Crystal, Space group, System, Functional, Remark, Result
Sc2AuGa3, P3m1, -, OFR2, -, energy of formation -0.71 eV/atom
BaCa2CdSi2O8, P-3m1, cell parameters taken from BaCa2MgSi2O8, DFT-r2SCAN, doubtful, hole mass (harmonic mean over directions) 1.829 m_e